DFT results

Compound & Space group & Case & Method & Remark & Result \\
\hline
monoclinic MgMnTe$_{2}$ & Cm, monoclinic & - & PBEsol & - & maximum local spin moment 4.132 μB \\
tetragonal ordered YSc$_{0.5}$In$_{0.5}$N$_{2}$ & I-4m2, tetragonal & - & PET-MAD-S 1.6 (machine-learned potential) & without LO-TO splitting & highest Γ-point phonon frequency 465 cm-1 \\
trigonal ZnSiN$_{2}$ & P3m1, trigonal & - & PBE & - & cell volume per atom 10.8 Å³/atom \\
trigonal MgCuNiF$_{6}$ & P-31c, trigonal & - & PBE+U & - & cell volume per atom 11.4 Å³/atom \\
alpha-quartz SiO$_{2}$ & - & -2% biaxial strain in the (0001) plane & PBEsol & - & softest optical mode frequency at q = 0 (negative if unstable) 128.0 cm-1 \\
Nb4MnC2S4 & P2/m & - & PBEsol & - & unit-cell parameter a 5.647 Å; b lattice parameter 3.259 Å; lattice parameter c 8.495 Å; crystal density 6.302 g cm⁻³; nearest-neighbor distance averaged over all atoms 2.239 Å; conventional unit-cell parameter β 102.7 ° \\
trigonal Rb$_{2}$SnF$_{6}$ & P-3m1, trigonal & on the lattice of Rb2GeF6 & PBE & - & softest optical mode frequency at q = 0 (negative if unstable) 62.77 cm-1; average high-frequency dielectric constant 2.178; orientationally averaged refractive index in the long-wavelength limit 1.476; optical birefringence (extraordinary minus ordinary) -0.014 \\
Ag3Cu2NiSn2 & Amm2 & - & PBEsol & - & longest center-to-vertex distance in the Cu coordination polyhedron 3.101 Å \\
hexagonal HfVN$_{2}$ & P-6m2, hexagonal & - & PBEsol & without LO-TO splitting & highest Γ-point phonon frequency 671 cm-1 \\
orthorhombic BaY$_{2}$CoO$_{5}$ & Immm, orthorhombic & - & SevenNet-0 (machine-learned potential) & without LO-TO splitting & highest Γ-point phonon frequency 631 cm-1 \\
trigonal TiMoAl & P3m1, trigonal & on the lattice of TiCoAl & PBEsol & - & mean density of states in a window of roughly ±0.2 eV centred on E$_{F}$ 1.095 states/eV per atom; ⟨v$_{F}$⟩ 2.296 10⁵ m/s \\
monoclinic ordered Ga$_{0.5}$Al$_{0.5}$P$_{0.75}$As$_{0.25}$ & Pm, monoclinic & +1.2% biaxial strain in the (100) plane & PBEsol & - & directionally averaged hole effective mass (harmonic mean) 0.278 mₑ; strain energy 3.259 meV per atom; average in-plane stress (σ$_{xx}$ + σ$_{yy}$)/2 (tensile > 0) 2.127 GPa \\